Calculated properties

- monoclinic PdPtBi4 (space group P21/c, #14): r2SCAN+rVV10 field gradient Vzz (Pd) -0.83 ×10²¹ V/m², field gradient's asymmetry (Pd) 0.61, quadrupole coupling size (Pd) 13.3 MHz, highest NQR line (Pd) 3.76 MHz, field gradient Vzz (Pt) -2.87 ×10²¹ V/m², field gradient's asymmetry (Pt) 0.57
- rhombohedral CsK2Au3P2 (space group R-3m, #166): r2SCAN+rVV10 field gradient Vzz (Au) -53.3 ×10²¹ V/m², field gradient's asymmetry (Au) 0.05, quadrupole coupling size (Au) 705 MHz, highest NQR line (Au) 353 MHz
- orthorhombic W2Ir2PtB5 (space group Imm2, #44): r2SCAN field gradient Vzz (Pt) -16.2 ×10²¹ V/m², field gradient's asymmetry (Pt) 0.65
- tetragonal YIrP (space group I41md, #109): r2SCAN field gradient Vzz (Ir) 34.5 ×10²¹ V/m², field gradient's asymmetry (Ir) 0.38, quadrupole coupling size (Ir) 681 MHz, highest NQR line (Ir) 349 MHz
- orthorhombic TbPtAl (space group Pnma, #62): r2SCAN field gradient Vzz (Pt) 33.6 ×10²¹ V/m², field gradient's asymmetry (Pt) 0.45
- triclinic C17H11Cl2CuHgN5 (space group P-1, #2): r2SCAN+rVV10 field gradient Vzz (Hg) -87.9 ×10²¹ V/m², field gradient's asymmetry (Hg) 0.09
- tetragonal Ti5AuGa2 (space group I4/mcm, #140): r2SCAN field gradient Vzz (Au) 6.59 ×10²¹ V/m², field gradient's asymmetry (Au) 0.37, quadrupole coupling size (Au) 87.1 MHz, highest NQR line (Au) 44.5 MHz
- Pd5Ag4Au (space group P4/mmm): r2SCAN field gradient Vzz (Au) -1.05 ×10²¹ V/m², field gradient's asymmetry (Au) 0.00, quadrupole coupling size (Au) 13.9 MHz, highest NQR line (Au) 6.93 MHz
- monoclinic SrIr2Sb2 (space group C2/m, #12): r2SCAN field gradient Vzz (Ir) 12.6 ×10²¹ V/m², field gradient's asymmetry (Ir) 0.26
- LaPdPtGe2 (space group P4/nmm): r2SCAN field gradient Vzz (Pt) 0.48 ×10²¹ V/m², field gradient's asymmetry (Pt) 0.00
- BaSr2CaAg (space group P4/mmm): r2SCAN field gradient Vzz (Ba) 0.46 ×10²¹ V/m², field gradient's asymmetry (Ba) 0.00, quadrupole coupling size (Ba) 2.65 MHz, highest NQR line (Ba) 1.33 MHz, field gradient Vzz (Sr) -7.61 ×10²¹ V/m², field gradient's asymmetry (Sr) 0.03
- trigonal Ca6AgIn2 (space group P-3m1, #164): r2SCAN field gradient Vzz (In) 5.26 ×10²¹ V/m², field gradient's asymmetry (In) 0.00, quadrupole coupling size (In) 98.1 MHz, highest NQR line (In) 16.4 MHz